{"formula": "antifluorite Mg₂Pb", "xc": "DFT (LDA)", "remark": "doubtful: the k-mesh, or the interpolation on it, may be too coarse", "density of electronic states g(E) within roughly 0.2 eV on either side of the Fermi level [states/eV per atom]": 0.114}
{"formula": "Zn₃O₂S", "sg": "Imm2", "case": "under an applied pressure of 6 GPa", "xc": "PET-OMAD-S (machine-learned potential)", "mean atomic volume [A^3/atom]": 13}